Simulation summary

- reaction Ru(cyclo[C(CH2CH3)CCHCHCH])(EtCp)* → Ru(EtCp)* + cyclo[C(CH2CH3)CCHCHCH]* on Ru(10-15): harmonic transition-state theory on RPBE//rev-vdW-DF2 (remark: the barrier may be too low, as DFT didn't follow the whole path) lg(k$_{fwd}$/s⁻¹) at 200 °C 1.2, lg(k$_{fwd}$/s⁻¹) at 300 °C 3.1, lg(k$_{fwd}$/s⁻¹) at 400 °C 4.5, log10 k$_b$ (s⁻¹ per site, unit coverages) at 300 °C 3.3
- carbon-depositing step CCCHCHCC* → CCHCHCC* + C* on the (111) face of molybdenum: harmonic transition-state theory on optB88-vdW//rev-vdW-DF2 (remark: the same calculation in rev-vdW-DF2 missed its lab check on barriers) lg(k$_{fwd}$/s⁻¹) at 200 °C 1.6, lg(k$_{fwd}$/s⁻¹) at 300 °C 3.6, lg(k$_{fwd}$/s⁻¹) at 400 °C 5.0, log10 k$_b$ (s⁻¹ per site, unit coverages) at 300 °C 8.7